zincblende indium phosphide (#216), pair made of a Cd substitutional on In and a P-on-In antisite defect (CdIn–PIn), charge +1, Cs symmetry
functional: PBEsol at r2SCAN's lattice
remark: further local modes may be missing
mean distance from P to 4 P neighbours (for the defect's P, 64-site cell, one k-point): 2.268 Å